crystal	system	theory	remark	result
melt-quenched amorphous InGaZnO₄ (quench rate 270 K/ps)	Ga atom (bonded to 4 O at 1.82 to 1.92 Å), defect-free, quenched sample 5	r²SCAN with semicore states	such values missed their lab check; a learned potential made the glass	quadrupole coupling C_Q of ⁷¹Ga 17.5 MHz
a-InGaO (In:Ga = 1:5)	Ga atom (bonded to 5 O; 3.87 Å from the defect) at interstitial H (charge -1; as H on metal; nearest metals Ga at 1.5 Å, Ga at 2.5 Å, In at 2.5 Å, Ga at 3.0 Å and Ga at 3.2 Å)	LAK on r²SCAN geometries	such values missed their lab check; a learned potential made the glass; usually not the lowest form at this charge; includes a lasting rearrangement of the glass	quadrupole coupling C_Q of ⁷¹Ga -22.1 MHz
amorphous Ga₂O₃ (a-Ga₂O₃)	Ga atom (bonded to 4 O at 1.81 to 1.92 Å), defect-free, quenched sample 3	r²SCAN	such values missed their lab check; a learned potential made the glass	quadrupole coupling C_Q of ⁷¹Ga -19.7 MHz; field-gradient asymmetry η 0.82
a-GaZnO (Ga:Zn = 2:1)	Ga atom (bonded to 5 O at 1.88 to 2.17 Å), defect-free, quenched sample 1	r²SCAN	such values missed their lab check; a learned potential made the glass	quadrupole coupling C_Q of ⁷¹Ga -11.4 MHz; field-gradient asymmetry η 0.21
a-GaZnO (Ga:Zn = 1:1)	Ga atom (bonded to 4 O; 2.98 Å from the defect) at an O vacancy (charge +2; the missing O was bonded to 1 Ga and 3 Zn; nearest metals Ga at 2.1 Å, Zn at 2.2 Å, Zn at 2.2 Å, Zn at 2.2 Å and Ga at 3.0 Å)	LAK on r²SCAN geometries	such values missed their lab check; a learned potential made the glass; includes a lasting rearrangement of the glass	quadrupole coupling C_Q of ⁷¹Ga 12.0 MHz
amorphous In-Ga-Zn oxide (In:Ga:Zn = 2:1:2)	Ga atom (bonded to 5 O at 1.86 to 2.15 Å), defect-free, quenched sample 2	r²SCAN	such values missed their lab check; a learned potential made the glass	quadrupole coupling C_Q of ⁷¹Ga 6.6 MHz; field-gradient asymmetry η 0.58
amorphous In-Ga oxide (In:Ga = 1:2)	Ga atom (bonded to 5 O; 3.61 Å from the defect) at an O vacancy holding two H (charge 0; as two H on metals; the missing O was bonded to 1 In and 2 Ga; nearest metals Ga at 1.9 Å, In at 2.4 Å, In at 3.1 Å, Ga at 3.3 Å and Ga at 3.4 Å)	LAK on r²SCAN geometries	such values missed their lab check; a learned potential made the glass; includes a lasting rearrangement of the glass	quadrupole coupling C_Q of ⁷¹Ga -13.2 MHz
amorphous Ga-Zn oxide (Ga:Zn = 1:2)	Ga atom (bonded to 5 O; 3.94 Å from the defect) at an O vacancy (charge +2; the missing O was bonded to 4 Zn; nearest metals Zn at 2.2 Å, Zn at 2.6 Å, Zn at 3.0 Å, Ga at 3.1 Å and Zn at 3.2 Å)	r²SCAN	such values missed their lab check; a learned potential made the glass	quadrupole coupling C_Q of ⁷¹Ga -13.4 MHz; field-gradient asymmetry η 0.42